First-principles data

crystal & symmetry & theory & calculated least direct gap [eV] \\
\hline
Ca₂PdTe & No. 166 & r²SCAN+rVV10 & 0.65 \\